Task: estimate the HSE06 + SOC result for Ba3SiO [Imma].
Answer: undoped conductivity over relaxation time (a, 300 K) 0.00090 ×10¹⁸ per Ω m s, undoped conductivity over relaxation time (a, 600 K) 0.091 ×10¹⁸ per Ω m s, undoped conductivity over relaxation time (a, 900 K) 0.62 ×10¹⁸ per Ω m s, undoped conductivity over relaxation time (b, 300 K) 0.0011 ×10¹⁸ per Ω m s, undoped conductivity over relaxation time (b, 600 K) 0.094 ×10¹⁸ per Ω m s and undoped conductivity over relaxation time (b, 900 K) 0.59 ×10¹⁸ per Ω m s

Task: estimate the r²SCAN result for K2Au(IO3)5 [Cmc21].
Answer: field gradient Vzz (Au) 15.6 ×10²¹ V/m² and field gradient's asymmetry (Au) 0.12

Task: estimate the r2SCAN + SOC result for ScTi2In4 [I4/mmm].
Answer: magnetic anisotropy constant 0.10 MJ/m³ and magnetic anisotropy energy 0.046 meV per magnetic atom

Task: estimate the r2SCAN + SOC result for Mg2FeRh5Si2 [P4/mbm].
Answer: orbital moments (spins along c, Fe) 0.058 μB and orbital moments (spins along a, Fe) 0.053 μB

Task: estimate the r2SCAN + SOC result for V3CoNi2 [P4/mmm].
Answer: magnetic anisotropy constant 0.15 MJ/m³ and magnetic anisotropy energy 0.065 meV per magnetic atom

Q: What does r2SCAN + SOC give for AgCrTaS4 [Imma]?
A: The orbital moments (spins along c, Ta) is -0.053 μB and the orbital moments (spins along b, Ta) is -0.050 μB.

Q: What does r²SCAN give for Cu2HgGeSeS3 [Cm]?
A: The quadrupole coupling size (Hg) is 99.1 MHz, the highest NQR line (Hg) is 51.2 MHz and the field gradient's asymmetry (Ge) is 0.21.

Q: What does r2SCAN + SOC give for MnB [Cmcm]?
A: The orbital moments (spins along c, Mn) is 0.024 μB and the orbital moments (spins along a, Mn) is 0.022 μB.

Q: What does r2SCAN + SOC give for electrons as charge carriers in α-Y2Si2O7 [P-1]?
A: The Seebeck coefficient at 600 K (doping 1e+21 per cm³) is -49 μV/K.

Q: What does r2SCAN + SOC give for VMnAs [Pnma]?
A: The magnetic anisotropy constant is 0.26 MJ/m³, the magnetic anisotropy energy is 0.035 meV per magnetic atom, the magnetic anisotropy field is 2.4 T, the magnetic hardness parameter is 2.15 and the bound on the energy product is 14 kJ/m³.

Task: estimate the r²SCAN result for PtZn2 [Cmcm].
Answer: field gradient Vzz (Pt) 10.2 ×10²¹ V/m² and field gradient's asymmetry (Pt) 0.93

Task: estimate the r²SCAN result for a neutral gallium vacancy (VGa) in CuAu-ordered InGaP2 [P-4m2] (Ga-rich) (remark: ends as P on Ga's site beside a vacancy of P).
Answer: defect formation energy 3.90 eV

Task: estimate the r²SCAN result for MgRu2O6 [P321].
Answer: rms displacement at 298 K (Mg, c) 0.075 Å, rms displacement at 298 K (Mg, perpendicular to c) 0.061 Å, rms displacement at 298 K (Ru, c) 0.049 Å, rms displacement at 298 K (Ru, perpendicular to c) 0.048 Å, rms displacement at 298 K (O, c) 0.068 Å and rms displacement at 298 K (O, perpendicular to c) 0.065 Å

Task: estimate the r²SCAN result for MgZr2C [R3m].
Answer: energy above hull 33 meV/atom, cohesive energy 5.70 eV/atom, states at Fermi level 0.46 per eV per atom, unenhanced Sommerfeld coefficient 4.32 mJ/(mol K²) and density 4.75 g/cm³

Q: What does r2SCAN+rVV10 shifted to the HSE06 gap give for C19H20INO3 [P1]?
A: The refractive index at 589 nm is 2.63.

Q: What does r²SCAN give for CaNi5P2 [Immm]?
A: The lowest plasmon is 17.82 eV.

Task: estimate the r2SCAN with HSE06 band edges result for substitutional tin on the bismuth site (SnBi) in Bi3InO6 [R-3] (in the growth that favours it most).
Answer: formation energy with Fermi level at valence band top (charge +1) -0.86 eV

Q: What does r2SCAN with HSE06 band edges give for interstitial Se in Mg2SeS [R-3m] (in the growth that favours it most) (remark: further charges may be stable)?
A: The formation energy with Fermi level in mid gap is 2.08 eV.

Q: What does r2SCAN + SOC give for ScFeGa2 [Cmcm]?
A: The orbital moments (spins along c, Sc) is -0.006 μB, the orbital moments (spins along b, Sc) is -0.007 μB and the orbital moments (spins along b, Fe) is 0.064 μB.

Q: What does r2SCAN+rVV10 give for I41md TaAs (001) deposited on P41212 TeO2 (100) (remark: this method failed a lab check: work of separation)?
A: The work of separation is 2.36 J/m².

Q: What does r²SCAN give for Pd2Pt8In [C2/m]?
A: The field gradient's asymmetry (Pd) is 0.07.

Task: estimate the r2SCAN + SOC result for YMn2Al2C [P4/mmm].
Answer: orbital moments (spins along c, Mn) 0.010 μB, orbital moments (spins along c, Al) -0.002 μB, orbital moments (spins along a, Mn) 0.011 μB and orbital moments (spins along a, Al) -0.001 μB

Q: What does r2SCAN + SOC give for Co2Zn2Ge [P4/mbm]?
A: The magnetic anisotropy constant is -0.024 MJ/m³ and the magnetic anisotropy energy is -0.0049 meV per magnetic atom.

Task: estimate the r²SCAN result for Os-189 Mossbauer data on FeOsO4 [I41md].
Answer: quadrupole coupling (Os) -4.57 mm/s, field gradient Vzz (Os) -6.41 ×10²¹ V/m² and field gradient's asymmetry (Os) 0.03